First-principles data

With GGA-PBEsol, we obtain for monoclinic PtIr₂CoSi₄ in Pm an E_form of -0.72 eV per atom. With LDA, we obtain for trigonal Ge₂SbGaTe₅ in P3m1 (+1.6% (0001) biaxial strain, out-of-plane dimension fixed) an electronic density of states near the Fermi level (within about 0.2 eV) of 0.268 states/eV per atom, a strain energy E_s of 4.664 meV per atom and an avg. in-plane stress (+ = tension) of 1.764 GPa.